Computed values

At the ωB97X-D3(BJ) level, gaseous ScH(tBu)2⁺ (doublet, cation of: bis(tert-butyl)hydridoscandium) shows a lowest Hirshfeld spin population on one tert-butyl ligand of 0.01 and a highest Hirshfeld spin population on one tert-butyl ligand of 0.87. According to r2SCAN meta-GGA, Ga_Hf–Ta_Hf in HfZrO4 (hafnium zirconate) (Pc, monoclinic) (defect with net charge -2 in the polar orthorhombic polymorph, (001) planes occupied alternately by hafnium and zirconium) (remark: such values missed their lab check, which had only other elements) has a Zr 3d initial-state CLS (binding-energy scale, perfect-crystal reference) of one atom at a distance of 2.8 Å from the defect centre of -0.36 eV, a Zr 3d initial-state CLS (binding-energy scale, perfect-crystal reference) of one atom at a distance of 3.0 Å from the defect centre of -0.41 eV, a Hf 4f initial-state CLS (binding-energy scale, perfect-crystal reference) of one atom at a distance of 4.2 Å from the defect centre of -0.58 eV, a Zr 3d initial-state CLS (binding-energy scale, perfect-crystal reference) of one atom at a distance of 4.8 Å from the defect centre of -0.40 eV and a Zr 3d initial-state CLS (binding-energy scale, perfect-crystal reference) of one atom at a distance of 5.1 Å from the defect centre of -0.46 eV. According to r2SCAN meta-GGA, F migration by the interstitial mechanism in V2N (P-31m) (remark: not checked against measurements; reaching this path from the most stable site may cost more) has a classical (001) in-plane migration barrier (no ZPE) of 0.72 eV and a (001) in-plane migration barrier with zero-point correction of 0.72 eV. According to r²SCAN-D4/SMD//B3LYP-D4, aqueous Si-N scission with the HF/H3O⁺ pair as the etchant (SiF3-NHSi(CH3)3 cluster for SiCN) (extra explicit H2O: 3, etchant: 1 mol/L, preassociated, mechanism: associative) (remark: this method missed its lab check; the change with temperature is unreliable; another path, with a much lower barrier, may be taken instead; ωB97M-V's Si-N barriers are far below those from measured etch rates) has a log₁₀(k_TST/s⁻¹) per bond (80 °C, [preassociated etchant] = 1 M) of 2.9. According to harmonic transition-state theory on r²SCAN+rVV10//rev-vdW-DF2, the dissociation of adsorbed SiH3CH3 into adsorbed SiH2CH3 and adsorbed H on the Si-terminated (011) surface of PtSi (b < a < c setting) precovered with 7.6 F per nm² (slab area 1.58 × 10⁻¹⁴ cm² per cell) (remark: the same calculation in rev-vdW-DF2 missed its lab check on clean surfaces' barriers; the layer has a lower arrangement that the search missed; the saddle has no imaginary mode on a rigid slab; the surface itself rearranges; counts from the reactant's rearranged layer; the top may be too high, as its layer is in a higher form than the reactant's; may include a further rebuilding of the surface; any barrier to entering the layer is left out) has a log10 of the reactive sticking coefficient at 300 °C, neglecting site blocking by the layer of -5.1. At the r2SCAN meta-GGA level, an O atom (bonded to 3 In and 1 Zn; to 3 In without the defect; 3.24 Å from the defect) at an O vacancy (charge 0; the missing O was bonded to 1 In and 2 Ga; nearest metals Ga at 1.6 Å, Ga at 1.6 Å, In at 2.9 Å, Ga at 3.1 Å and Zn at 3.1 Å) in amorphous InGaZnO_x (In/Ga/Zn molar ratio 1/2/1) (remark: not checked against measurements; a learned potential made the glass; with the core hole its sign may differ) shows an O 1s BE shift (initial state only) vs. mean O BE of the defect-free film of -0.65 eV and an O 1s binding energy shift in the initial-state approximation, relative to the same atom without the defect of 0.28 eV. According to HSE06 hybrid DFT, wurtzite GaN with P on 2.08% of the anion sites (stress-free, Ga48PN47 cell, single domain) (remark: not checked against measurements) has a stiffness matrix element C11 of 359 GPa, a stiffness matrix element C12 of 131 GPa, a stiffness matrix element C13 of 95 GPa, a stiffness matrix element C33 of 394 GPa and a stiffness matrix element C44 of 98 GPa. At the r²SCAN ΔSCF level, Si on La's site next to interstitial H in hexagonal La2O3 (P-3m1) (charge -2, atom: Si with 3 O at 1.71 to 1.81 Å and 1 La at 3.22 Å, part of the defect) (remark: such values missed their lab check; the frozen core may make Si's shifts 10 to 20% too large) shows a Si 2p XPS chemical shift vs. Si on the La site (q = +1) of -1.78 eV, an initial-state Si 2p binding-energy shift with respect to the Si_La defect with charge +1 of -1.18 eV and a final-state relaxation contribution to the Si 2p BE shift (reference: Si on the La sublattice at charge +1) of -0.60 eV. At the HISS level, a near-interface Ge dangling bond with two O and one Ge back-bonds at GeO2 on Ge(001) (model 2) (1.1 Å into the amorphous GeO2 from interface 1, total charge 0, reaction: Ge-H + HF → Ge-F + H2) (remark: one path at one site in one model; not checked against measurements) shows a barrier for the forward reaction of 1.82 eV, a reverse reaction barrier of 1.41 eV and an energy of reaction (final minus initial state) of 0.41 eV. At the DFT-LDA level, an α-In2Se3-type monolayer of In2SeTe2 (Te-In-Se-In-Te from the bottom) (in a form that is polar, but stacked as AbBaC, on its own relaxed lattice) (remark: not checked against measurements; the gap closes away from the polar form, so it's sensitive to the k-mesh) shows an energy difference ΔE with respect to the polar phase of 18.90 meV per 5-atom cell. According to RPBE ΔSCF on r²SCAN+rVV10 geometries, a C atom (bonded to 2 H, C and Si) of intact adsorbed Si(nPr)(OMe)3 on Ru(0001), with a quarter layer of O in hcp hollows (2×2) (coverage 0.57 per nm²) (remark: not checked against measurements) has a core-level C 1s binding-energy shift (relative to C bonded to 2 H, C and Si in gaseous Si(nPr)(OMe)3, after adding the adsorbate-free surface's work function) of -0.20 eV. At the LAK on r²SCAN geometries level, a Zn atom (bonded to 5 O at 2.00 to 2.07 Å) in amorphous InGaZnO_x (In/Ga/Zn molar ratio 10/1/1) (defect-free, melt-quenched sample 5) (remark: such values missed their lab check; a learned potential made the glass) shows a ⁶⁷Zn quadrupole coupling constant (C_Q) of 14.6 MHz.